DFT results

With MACE-MPA-0 (machine-learned potential), we obtain for MgCdZn$_2$O$_4$ [R3m, no. 160] a C44 of 25.00 GPa, a VRH Poisson's ratio of 0.370, an aggregate compressional wave velocity V$_P$ of 5.412 km s⁻¹, a transverse wave speed c$_T$ in a polycrystalline solid of 2.457 km s⁻¹ and a θ$_D$ from the mean sound velocity of 347.3 K.
With HSEsol, we obtain for In$_2$Sn [C2/m, no. 12] (remark: doubtful: it relaxed to a cell whose proportions differ from the given one's by over 8%) an electronic density of states near the Fermi level (within about 0.2 eV) of 0.391 states/eV per atom.